First-principles data

## gas-phase reaction CpIn + CH$_3$CH$_2$OH → In(CH$_3$CH$_2$O) + C5H6
transition-state theory with Eckart tunneling on CCSD(T)//ωB97X-D3(BJ) results
remark: the same calculation in ωB97M-V missed its lab check on rates; its basis overbinds saddles with such heavy atoms, so the barrier is probably too low
log10 of the rate constant in cm³ molecule⁻¹ s⁻¹ (100 °C, high-pressure limit): -23.2
log10 of the rate constant in cm³ molecule⁻¹ s⁻¹ (200 °C, high-pressure limit): -21.2
log10 of the rate constant in cm³ molecule⁻¹ s⁻¹ (300 °C, high-pressure limit): -20.0
log10 of the rate constant in cm³ molecule⁻¹ s⁻¹ (400 °C, high-pressure limit): -19.1

## the gas-phase reaction RuCp2 + Si(OH)(OSiH3)3 → RuCp(OH) + Si(OSiH3)3(cyclo[CHCHCHCHCH]), second reactant: a molecular model of a lone silanol; surface modeled: silica
transition-state theory with Eckart tunneling on PW6B95-D3(BJ)//ωB97X-D3(BJ) results
remark: not checked against measurements; another of the model's groups binds in the highest saddle, which may lie too low
log10 of the rate constant in cm³ molecule⁻¹ s⁻¹ (100 °C, high-pressure limit): -57.8
log10 of the rate constant in cm³ molecule⁻¹ s⁻¹ (200 °C, high-pressure limit): -48.0
log10 of the rate constant in cm³ molecule⁻¹ s⁻¹ (300 °C, high-pressure limit): -42.4
log10 of the rate constant in cm³ molecule⁻¹ s⁻¹ (400 °C, high-pressure limit): -38.6

## the gas-phase abstraction Rh(MeCp)(chd) + Cl → Rh(cyclo[C(CH2)CHCHCHCH])(chd) + HCl, chd: 1,3-cyclohexadiene
transition-state theory with Eckart tunneling on r2SCAN-D4//ωB97X-D3(BJ) results
remark: not checked against measurements; in ωB97M-V at 300 °C it's limited by collisions, so only an upper bound; a lower saddle may exist; overstated, as the saddle lies below the reactants; the pair may be trapped as a complex
log10 of the rate constant in cm³ molecule⁻¹ s⁻¹ (100 °C, high-pressure limit): -9.4
log10 of the rate constant in cm³ molecule⁻¹ s⁻¹ (200 °C, high-pressure limit): -9.4
log10 of the rate constant in cm³ molecule⁻¹ s⁻¹ (300 °C, high-pressure limit): -9.3
log10 of the rate constant in cm³ molecule⁻¹ s⁻¹ (400 °C, high-pressure limit): -9.3

## exchange reaction TaI$_5$(g) + Al(N(CH$_3$)$_2$)3(g) → Ta(N(CH$_3$)$_2$)I4(g) + Al(N(CH$_3$)$_2$)2I(g)
transition-state theory with Eckart tunneling on r2SCAN-D4//ωB97X-D3(BJ) results
remark: not checked against measurements; in ωB97M-V at 300 °C it's limited by collisions, so only an upper bound; one step's saddle wasn't found in DFT; overstated, as the saddle lies below the reactants
log10 of the rate constant in cm³ molecule⁻¹ s⁻¹ (100 °C, high-pressure limit): -9.8
log10 of the rate constant in cm³ molecule⁻¹ s⁻¹ (200 °C, high-pressure limit): -10.7
log10 of the rate constant in cm³ molecule⁻¹ s⁻¹ (300 °C, high-pressure limit): -11.7
log10 of the rate constant in cm³ molecule⁻¹ s⁻¹ (400 °C, high-pressure limit): -12.3

## gas-phase reaction of Al(CH$_3$CH(CH$_3$)O)(CH$_3$)$_2$ with CH$_3$OH to form Al(CH$_3$O)(CH$_3$)$_2$ and CH$_3$CH(CH$_3$)OH
transition-state theory with Eckart tunneling on PW6B95-D3(BJ)//ωB97X-D3(BJ) results
remark: the same calculation in ωB97M-V missed its lab check on rates; overstated, as the saddle lies below the reactants
log10 of the rate constant in cm³ molecule⁻¹ s⁻¹ (100 °C, high-pressure limit): -9.6
log10 of the rate constant in cm³ molecule⁻¹ s⁻¹ (200 °C, high-pressure limit): -9.7
log10 of the rate constant in cm³ molecule⁻¹ s⁻¹ (300 °C, high-pressure limit): -10.2
log10 of the rate constant in cm³ molecule⁻¹ s⁻¹ (400 °C, high-pressure limit): -10.9

## gas-phase oxidative addition of HF to Ru(dmbd)(CO)$_2$ to give RuH(dmbd)F(CO)$_2$, dmbd: 2,3-dimethylbutadiene
transition-state theory with Eckart tunneling on ωB97M-V//ωB97X-D3(BJ) results
remark: this method missed its lab check on rates; part of the path wasn't followed, so the barrier may be higher; may be far slower at low pressure
log10 of the rate constant in cm³ molecule⁻¹ s⁻¹ (100 °C, high-pressure limit): -23.3
log10 of the rate constant in cm³ molecule⁻¹ s⁻¹ (200 °C, high-pressure limit): -21.3
log10 of the rate constant in cm³ molecule⁻¹ s⁻¹ (300 °C, high-pressure limit): -19.8
log10 of the rate constant in cm³ molecule⁻¹ s⁻¹ (400 °C, high-pressure limit): -18.8

## gas-phase formation of TaCl$_3$F$_2$ and HF from TaCl$_2$F$_3$ and HCl by protonolysis
transition-state theory with Eckart tunneling on PBE0-D3(BJ)//ωB97X-D3(BJ) results
remark: the same calculation in ωB97M-V missed its lab check on rates
log10 of the rate constant in cm³ molecule⁻¹ s⁻¹ (100 °C, high-pressure limit): -16.2
log10 of the rate constant in cm³ molecule⁻¹ s⁻¹ (200 °C, high-pressure limit): -15.6
log10 of the rate constant in cm³ molecule⁻¹ s⁻¹ (300 °C, high-pressure limit): -15.2
log10 of the rate constant in cm³ molecule⁻¹ s⁻¹ (400 °C, high-pressure limit): -14.9

## gas-phase protolysis MnCp2 + CH3SH → Mn(CH3S)Cp + CpH
transition-state theory with Eckart tunneling on r2SCAN-D4//ωB97X-D3(BJ) results
remark: the same calculation in ωB97M-V missed its lab check on rates; a ground state's spin is unsure
log10 of the rate constant in cm³ molecule⁻¹ s⁻¹ (100 °C, high-pressure limit): -13.8
log10 of the rate constant in cm³ molecule⁻¹ s⁻¹ (200 °C, high-pressure limit): -13.9
log10 of the rate constant in cm³ molecule⁻¹ s⁻¹ (300 °C, high-pressure limit): -13.9
log10 of the rate constant in cm³ molecule⁻¹ s⁻¹ (400 °C, high-pressure limit): -13.9

## gas-phase silylation reaction NiCl$_2$ + SiH$_2$Cl$_2$ → Ni(SiHCl$_2$)Cl + HCl
transition-state theory with Eckart tunneling on r2SCAN-D4//ωB97X-D3(BJ) (ωB97X-V for some structures) results
remark: not checked against measurements; needs a change of spin, so may be far slower; another path, which needs no crossing of spins, may set the rate
log10 of the rate constant in cm³ molecule⁻¹ s⁻¹ (100 °C, singlet path, high-pressure limit): -20.4
log10 of the rate constant in cm³ molecule⁻¹ s⁻¹ (200 °C, singlet path, high-pressure limit): -18.1
log10 of the rate constant in cm³ molecule⁻¹ s⁻¹ (300 °C, singlet path, high-pressure limit): -16.6
log10 of the rate constant in cm³ molecule⁻¹ s⁻¹ (400 °C, singlet path, high-pressure limit): -15.6

## gas-phase reaction Ru(CH2CHCHCH2)(C6H5C2H5) + NH$_2$ ⟶ Ru(cyclo[C(CH$_2$CH$_2$)CHCHCHCHCH])(CH$_2$CHCHCH$_2$) + NH$_3$, an abstraction, PhEt: ethylbenzene
transition-state theory with Eckart tunneling on ωB97M-V//ωB97X-D3(BJ) results
remark: not checked against measurements
log10 of the rate constant in cm³ molecule⁻¹ s⁻¹ (100 °C, high-pressure limit): -17.6
log10 of the rate constant in cm³ molecule⁻¹ s⁻¹ (200 °C, high-pressure limit): -17.0
log10 of the rate constant in cm³ molecule⁻¹ s⁻¹ (300 °C, high-pressure limit): -16.5
log10 of the rate constant in cm³ molecule⁻¹ s⁻¹ (400 °C, high-pressure limit): -16.0

## the gas-phase addition W((CH3)3CN)2(N(CH3)2)2 + SiH2Cl2 → W(SiH2ClNC(CH3)3)((CH3)3CN)(N(CH3)2)2Cl
transition-state theory with Eckart tunneling on PW6B95-D3(BJ)//ωB97X-D3(BJ) results
remark: not checked against measurements; may be far slower at low pressure
log10 of the rate constant in cm³ molecule⁻¹ s⁻¹ (100 °C, high-pressure limit): -19.3
log10 of the rate constant in cm³ molecule⁻¹ s⁻¹ (200 °C, high-pressure limit): -18.8
log10 of the rate constant in cm³ molecule⁻¹ s⁻¹ (300 °C, high-pressure limit): -18.4
log10 of the rate constant in cm³ molecule⁻¹ s⁻¹ (400 °C, high-pressure limit): -18.1

## gas-phase ligand exchange between WOF$_4$ and SiCl(CH$_3$)$_3$ to form WOClF$_3$ and SiF(CH$_3$)$_3$
transition-state theory with Eckart tunneling on ωB97M-V//ωB97X-D3(BJ) results
remark: not checked against measurements
log10 of the rate constant in cm³ molecule⁻¹ s⁻¹ (100 °C, high-pressure limit): -23.1
log10 of the rate constant in cm³ molecule⁻¹ s⁻¹ (200 °C, high-pressure limit): -21.5
log10 of the rate constant in cm³ molecule⁻¹ s⁻¹ (300 °C, high-pressure limit): -20.4
log10 of the rate constant in cm³ molecule⁻¹ s⁻¹ (400 °C, high-pressure limit): -19.6

## oxidative addition Rh(CH$_2$CHCH$_2$)(CO)$_2$(g) + N$_2$H$_4$(g) → Rh(CH$_2$CHCH$_2$)(NH$_2$)$_2$(CO)$_2$(g)
transition-state theory with Eckart tunneling on ωB97M-V//ωB97X-D3(BJ) results
remark: this method missed its lab check on rates; spin-contaminated; may be far slower at low pressure
log10 of the rate constant in cm³ molecule⁻¹ s⁻¹ (100 °C, high-pressure limit): -43.8
log10 of the rate constant in cm³ molecule⁻¹ s⁻¹ (200 °C, high-pressure limit): -37.6
log10 of the rate constant in cm³ molecule⁻¹ s⁻¹ (300 °C, high-pressure limit): -33.5
log10 of the rate constant in cm³ molecule⁻¹ s⁻¹ (400 °C, high-pressure limit): -30.5

## gas-phase ligand exchange TaH3Cp2 + SiH2Cl2 → TaH2Cp2Cl + SiH3Cl
transition-state theory with Eckart tunneling on PBE0-D3(BJ)//ωB97X-D3(BJ) results
remark: not checked against measurements; part of the path wasn't followed, so the barrier may be higher
log10 of the rate constant in cm³ molecule⁻¹ s⁻¹ (100 °C, high-pressure limit): -25.9
log10 of the rate constant in cm³ molecule⁻¹ s⁻¹ (200 °C, high-pressure limit): -23.6
log10 of the rate constant in cm³ molecule⁻¹ s⁻¹ (300 °C, high-pressure limit): -22.0
log10 of the rate constant in cm³ molecule⁻¹ s⁻¹ (400 °C, high-pressure limit): -20.9

## reaction SnCl$_2$ + CH$_3$C(O)OH → Sn(CH$_3$C(O)O)Cl + HCl in the gas phase
transition-state theory with Eckart tunneling on ωB97M-V//ωB97X-D3(BJ) results
remark: this method missed its lab check on rates
log10 of the rate constant in cm³ molecule⁻¹ s⁻¹ (100 °C, high-pressure limit): -14.6
log10 of the rate constant in cm³ molecule⁻¹ s⁻¹ (200 °C, high-pressure limit): -14.6
log10 of the rate constant in cm³ molecule⁻¹ s⁻¹ (300 °C, high-pressure limit): -14.6
log10 of the rate constant in cm³ molecule⁻¹ s⁻¹ (400 °C, high-pressure limit): -14.5

## gas-phase ligand exchange between SnCl$_2$ and SiF$_4$ to form SnClF and SiClF$_3$
transition-state theory with Eckart tunneling on PW6B95-D3(BJ)//ωB97X-D3(BJ) results
remark: not checked against measurements
log10 of the rate constant in cm³ molecule⁻¹ s⁻¹ (100 °C, high-pressure limit): -22.9
log10 of the rate constant in cm³ molecule⁻¹ s⁻¹ (200 °C, high-pressure limit): -21.0
log10 of the rate constant in cm³ molecule⁻¹ s⁻¹ (300 °C, high-pressure limit): -19.8
log10 of the rate constant in cm³ molecule⁻¹ s⁻¹ (400 °C, high-pressure limit): -18.9

## gas-phase formation of GaH$_2$(C$_2$H$_5$) and C$_2$H$_6$ from GaH(C$_2$H$_5$)$_2$ and H$_2$ by protonolysis
transition-state theory with Eckart tunneling on CCSD(T)//ωB97X-D3(BJ) results
remark: the same calculation in ωB97M-V missed its lab check on rates; its basis overbinds saddles with such heavy atoms, so the barrier is probably too low
log10 of the rate constant in cm³ molecule⁻¹ s⁻¹ (100 °C, high-pressure limit): -29.8
log10 of the rate constant in cm³ molecule⁻¹ s⁻¹ (200 °C, high-pressure limit): -26.2
log10 of the rate constant in cm³ molecule⁻¹ s⁻¹ (300 °C, high-pressure limit): -23.8
log10 of the rate constant in cm³ molecule⁻¹ s⁻¹ (400 °C, high-pressure limit): -22.1

## gas-phase ligand exchange between Ga(C$_2$H$_5$)$_3$ and GeH$_4$ to form GaH(C$_2$H$_5$)$_2$ and GeH$_3$CH$_2$CH$_3$
transition-state theory with Eckart tunneling on ωB97M-V//ωB97X-D3(BJ) results
remark: not checked against measurements
log10 of the rate constant in cm³ molecule⁻¹ s⁻¹ (100 °C, high-pressure limit): -32.8
log10 of the rate constant in cm³ molecule⁻¹ s⁻¹ (200 °C, high-pressure limit): -28.8
log10 of the rate constant in cm³ molecule⁻¹ s⁻¹ (300 °C, high-pressure limit): -26.2
log10 of the rate constant in cm³ molecule⁻¹ s⁻¹ (400 °C, high-pressure limit): -24.3

## gas-phase formation of TaH$_4$(CH$_3$O) and CH$_3$OH from TaH$_3$(CH$_3$O)$_2$ and H$_2$ by protonolysis
transition-state theory with Eckart tunneling on ωB97M-V//ωB97X-D3(BJ) results
remark: this method missed its lab check on rates
log10 of the rate constant in cm³ molecule⁻¹ s⁻¹ (100 °C, high-pressure limit): -35.1
log10 of the rate constant in cm³ molecule⁻¹ s⁻¹ (200 °C, high-pressure limit): -29.1
log10 of the rate constant in cm³ molecule⁻¹ s⁻¹ (300 °C, high-pressure limit): -25.5
log10 of the rate constant in cm³ molecule⁻¹ s⁻¹ (400 °C, high-pressure limit): -23.3

## gas-phase formation of SiCl$_3$OCH$_2$CH$_3$ and HCl from SiCl$_4$ and CH$_3$CH$_2$OH by protonolysis
transition-state theory with Eckart tunneling on ωB97M-V//ωB97X-D3(BJ) results
remark: this method missed its lab check on rates; part of the path wasn't followed, so the barrier may be higher
log10 of the rate constant in cm³ molecule⁻¹ s⁻¹ (100 °C, high-pressure limit): -23.2
log10 of the rate constant in cm³ molecule⁻¹ s⁻¹ (200 °C, high-pressure limit): -21.4
log10 of the rate constant in cm³ molecule⁻¹ s⁻¹ (300 °C, high-pressure limit): -20.2
log10 of the rate constant in cm³ molecule⁻¹ s⁻¹ (400 °C, high-pressure limit): -19.3

## oxidative addition RhH(CO)$_3$(g) + CH$_3$OH(g) → RhH$_2$(CH$_3$O)(CO)$_3$(g)
transition-state theory with Eckart tunneling on PW6B95-D3(BJ)//ωB97X-D3(BJ) results
remark: the same calculation in ωB97M-V missed its lab check on rates; may be far slower at low pressure
log10 of the rate constant in cm³ molecule⁻¹ s⁻¹ (100 °C, high-pressure limit): -37.0
log10 of the rate constant in cm³ molecule⁻¹ s⁻¹ (200 °C, high-pressure limit): -32.3
log10 of the rate constant in cm³ molecule⁻¹ s⁻¹ (300 °C, high-pressure limit): -29.2
log10 of the rate constant in cm³ molecule⁻¹ s⁻¹ (400 °C, high-pressure limit): -26.9

## gas-phase protonolysis Si(CH$_3$)$_3$(N(CH$_3$)$_2$) + HBr → SiBr(CH$_3$)$_2$(N(CH$_3$)$_2$) + CH$_4$
transition-state theory with Eckart tunneling on ωB97M-V//ωB97X-D3(BJ) results
remark: this method missed its lab check on rates
log10 of the rate constant in cm³ molecule⁻¹ s⁻¹ (100 °C, high-pressure limit): -29.7
log10 of the rate constant in cm³ molecule⁻¹ s⁻¹ (200 °C, high-pressure limit): -26.4
log10 of the rate constant in cm³ molecule⁻¹ s⁻¹ (300 °C, high-pressure limit): -24.3
log10 of the rate constant in cm³ molecule⁻¹ s⁻¹ (400 °C, high-pressure limit): -22.7

## gas-phase oxidative addition MoHCp(CO)2 + CH3OH → MoH2(CH3O)Cp(CO)2
transition-state theory with Eckart tunneling on r2SCAN-D4//ωB97X-D3(BJ) results
remark: the same calculation in ωB97M-V missed its lab check on rates; may be far slower at low pressure
log10 of the rate constant in cm³ molecule⁻¹ s⁻¹ (100 °C, high-pressure limit): -13.9
log10 of the rate constant in cm³ molecule⁻¹ s⁻¹ (200 °C, high-pressure limit): -14.1
log10 of the rate constant in cm³ molecule⁻¹ s⁻¹ (300 °C, high-pressure limit): -14.1
log10 of the rate constant in cm³ molecule⁻¹ s⁻¹ (400 °C, high-pressure limit): -14.2

## the gas-phase silylation SiH2I2 + Si2Cl6 → SiH2ISiCl3 + SiCl3I
transition-state theory with Eckart tunneling on ωB97M-V//ωB97X-D3(BJ) results
remark: not checked against measurements; a lower saddle may exist
log10 of the rate constant in cm³ molecule⁻¹ s⁻¹ (100 °C, high-pressure limit): -55.6
log10 of the rate constant in cm³ molecule⁻¹ s⁻¹ (200 °C, high-pressure limit): -47.1
log10 of the rate constant in cm³ molecule⁻¹ s⁻¹ (300 °C, high-pressure limit): -41.6
log10 of the rate constant in cm³ molecule⁻¹ s⁻¹ (400 °C, high-pressure limit): -37.7

## the gas-phase silylation YCp3 + SiH4 → Y(SiH3)Cp2 + CpH
transition-state theory with Eckart tunneling on r2SCAN-D4//ωB97X-D3(BJ) results
remark: not checked against measurements
log10 of the rate constant in cm³ molecule⁻¹ s⁻¹ (100 °C, high-pressure limit): -28.3
log10 of the rate constant in cm³ molecule⁻¹ s⁻¹ (200 °C, high-pressure limit): -24.3
log10 of the rate constant in cm³ molecule⁻¹ s⁻¹ (300 °C, high-pressure limit): -22.2
log10 of the rate constant in cm³ molecule⁻¹ s⁻¹ (400 °C, high-pressure limit): -20.8

## gas-phase reaction of Ti(N(CH$_3$)$_2$)4 with H$_2$O$_2$ to form Ti(N(CH$_3$)$_2$)3(OOH) and HN(CH$_3$)$_2$
transition-state theory with Eckart tunneling on PBE0-D3(BJ)//ωB97X-D3(BJ) results
remark: the same calculation in ωB97M-V missed its lab check on rates; part of the path wasn't followed, so the barrier may be higher; overstated, as the saddle lies below the reactants
log10 of the rate constant in cm³ molecule⁻¹ s⁻¹ (100 °C, high-pressure limit): -12.8
log10 of the rate constant in cm³ molecule⁻¹ s⁻¹ (200 °C, high-pressure limit): -13.3
log10 of the rate constant in cm³ molecule⁻¹ s⁻¹ (300 °C, high-pressure limit): -13.6
log10 of the rate constant in cm³ molecule⁻¹ s⁻¹ (400 °C, high-pressure limit): -13.7

## gas-phase reaction Hf(CH3O)3Cp + SiH3NHSiH3 → Hf(N(SiH3)2)(CH3O)3 + CpH, second reactant: a molecular model of an imide bridge; surface modeled: silicon nitride
transition-state theory with Eckart tunneling on PBE0-D3(BJ)//ωB97X-D3(BJ) results
remark: not checked against measurements
log10 of the rate constant in cm³ molecule⁻¹ s⁻¹ (100 °C, high-pressure limit): -28.2
log10 of the rate constant in cm³ molecule⁻¹ s⁻¹ (200 °C, high-pressure limit): -25.6
log10 of the rate constant in cm³ molecule⁻¹ s⁻¹ (300 °C, high-pressure limit): -23.9
log10 of the rate constant in cm³ molecule⁻¹ s⁻¹ (400 °C, high-pressure limit): -22.7

## gas-phase SiH$_2$Cl$_2$ oxidative addition to Ir(Me-amd)(CO)$_2$ (product Ir(Me-amd)(SiH$_2$Cl)Cl(CO)$_2$), Me-amd: N,N'-dimethylacetamidinate
transition-state theory with Eckart tunneling on r2SCAN-D4//ωB97X-D3(BJ) results
remark: the same calculation in ωB97M-V missed its lab check on rates; may be far slower at low pressure
log10 of the rate constant in cm³ molecule⁻¹ s⁻¹ (100 °C, high-pressure limit): -24.6
log10 of the rate constant in cm³ molecule⁻¹ s⁻¹ (200 °C, high-pressure limit): -22.7
log10 of the rate constant in cm³ molecule⁻¹ s⁻¹ (300 °C, high-pressure limit): -21.5
log10 of the rate constant in cm³ molecule⁻¹ s⁻¹ (400 °C, high-pressure limit): -20.6

## gas-phase ligand exchange between ReCl$_5$ and BH$_3$ to form ReHCl$_4$ and BH$_2$Cl
transition-state theory with Eckart tunneling on r2SCAN-D4//ωB97X-D3(BJ) (ωB97X-V for some structures) results
remark: not checked against measurements; overstated, as the saddle lies below the reactants; strong spin-orbit coupling is left out
log10 of the rate constant in cm³ molecule⁻¹ s⁻¹ (100 °C, high-pressure limit): -10.9
log10 of the rate constant in cm³ molecule⁻¹ s⁻¹ (200 °C, high-pressure limit): -11.1
log10 of the rate constant in cm³ molecule⁻¹ s⁻¹ (300 °C, high-pressure limit): -11.2
log10 of the rate constant in cm³ molecule⁻¹ s⁻¹ (400 °C, high-pressure limit): -11.3

## the gas-phase protolysis W(CH3)5(OH) + H2O → W(CH3)4(OH)2 + CH4
transition-state theory with Eckart tunneling on ωB97M-V//ωB97X-D3(BJ) results
remark: this method missed its lab check on rates
log10 of the rate constant in cm³ molecule⁻¹ s⁻¹ (100 °C, high-pressure limit): -20.7
log10 of the rate constant in cm³ molecule⁻¹ s⁻¹ (200 °C, high-pressure limit): -19.5
log10 of the rate constant in cm³ molecule⁻¹ s⁻¹ (300 °C, high-pressure limit): -18.7
log10 of the rate constant in cm³ molecule⁻¹ s⁻¹ (400 °C, high-pressure limit): -18.1

## gas-phase ligand exchange between TaH$_2$I$_3$ and SiH$_4$ to form TaH$_3$I$_2$ and SiH$_3$I
transition-state theory with Eckart tunneling on CCSD(T)//ωB97X-D3(BJ) results
remark: not checked against measurements; its basis overbinds saddles with such heavy atoms, so the barrier is probably too low
log10 of the rate constant in cm³ molecule⁻¹ s⁻¹ (100 °C, high-pressure limit): -25.6
log10 of the rate constant in cm³ molecule⁻¹ s⁻¹ (200 °C, high-pressure limit): -23.1
log10 of the rate constant in cm³ molecule⁻¹ s⁻¹ (300 °C, high-pressure limit): -21.4
log10 of the rate constant in cm³ molecule⁻¹ s⁻¹ (400 °C, high-pressure limit): -20.2

## gas-phase ligand exchange between MoI$_4$ and BCl$_3$ to form MoClI$_3$ and BCl$_2$I
transition-state theory with Eckart tunneling on r2SCAN-D4//ωB97X-D3(BJ) results
remark: not checked against measurements
log10 of the rate constant in cm³ molecule⁻¹ s⁻¹ (100 °C, high-pressure limit): -21.5
log10 of the rate constant in cm³ molecule⁻¹ s⁻¹ (200 °C, high-pressure limit): -20.0
log10 of the rate constant in cm³ molecule⁻¹ s⁻¹ (300 °C, high-pressure limit): -18.9
log10 of the rate constant in cm³ molecule⁻¹ s⁻¹ (400 °C, high-pressure limit): -18.2